## monoclinic C<sub>26</sub>H<sub>30</sub>N<sub>4</sub>O<sub>9</sub> (space group C2, #5)
r²SCAN+rVV10 results
average Bader volume of C: 9.3 Å³
average Bader volume of H: 5.9 Å³
average Bader volume of O: 17.2 Å³
average Bader volume of N: 9.2 Å³

## orthorhombic Zr<sub>2</sub>Rh<sub>5</sub>Ga (space group Pbam, #55)
r2SCAN meta-GGA results
absolute value of the nuclear quadrupole coupling constant of gallium: 14.2 MHz
highest nuclear quadrupole resonance frequency of gallium: 7.93 MHz